First-principles data

[r2SCAN meta-GGA] a-InGaZnO₄ model prepared by cooling at 3 K/ps, Zn atom (bonded to 4 O; 3.32 Å from the defect) at interstitial H (charge -1; as H on metal; nearest metals Zn at 1.6 Å, Zn at 1.7 Å, Ga at 2.7 Å, In at 2.9 Å and In at 3.3 Å) (remark: not checked against measurements; a learned potential made the glass; usually not the lowest form at this charge; without the cell's charged background, about 0.2 eV higher per unit of positive charge; with the core hole its sign may differ): initial-state Zn 1s binding-energy shift (relative to its element's mean in the defect-free film) = 0.23 eV, initial-state Zn 1s binding-energy shift (relative to the same atom without the defect) = 0.12 eV
[r2SCAN meta-GGA] amorphous In-Ga-Zn oxide (In:Ga:Zn = 1:1:2), Zn atom (bonded to 4 O; 2.57 Å from the defect) at interstitial H (charge +1; as a hydroxyl; nearest metals Ga at 2.5 Å, Zn at 2.6 Å, Zn at 2.6 Å, Ga at 2.7 Å and In at 2.7 Å) (remark: not checked against measurements; a learned potential made the glass; without the cell's charged background, about 0.2 eV higher per unit of positive charge; with the core hole its sign may differ): initial-state Zn 1s binding-energy shift (relative to its element's mean in the defect-free film) = 0.23 eV, initial-state Zn 1s binding-energy shift (relative to the same atom without the defect) = 0.21 eV